monoclinic TiPt2Se4Te2 in Cm
functional: r²SCAN+D3(BJ)
mean distance from the Ti site to its 8 nearest neighbours: 2.786 Å